monoclinic Al₂Se₅ [C2/m], free-standing 2D crystal, layer count 1; HSE06+D3; effective mass of electrons 0.30 mₑ
monoclinic Hf₂Zr₃Se₁₀ [C2/m]; TASK (remark: doubtful); effective mass of electrons 0.56 mₑ
triclinic Mg₄ZnCd₃S₈ [P1]; r2SCAN meta-GGA; effective mass of electrons 0.23 mₑ
monoclinic CsCdInP₂ [C2/m]; r²SCAN+SOC; effective mass of electrons 0.18 mₑ